Computed values

With dielectric-dependent PBE0, we obtain for amorphous Y0.9Al0.1O1.5 on 4H-SiC (remark: a learned potential made the glass) a calculated insulator band gap of 5.843 eV.